DFT results

Task: estimate the PBEsol result for CdZn3Te4 (P-43m).
Answer: incompressibility 48 GPa

Task: estimate the rev-vdW-DF2 result for RuBi₂ intermetallic (Pnnm).
Answer: incompressibility 91 GPa

Task: estimate the PET-OMat-S (machine-learned potential) result for the hafnium tantalum carbide HfTa₃C₄ (Pm-3m) (fixed Ta₃NbC₄ cell).
Answer: incompressibility 317 GPa

Task: estimate the PET-OMAD-S (machine-learned potential) result for RuTiCN (R3m).
Answer: incompressibility 259 GPa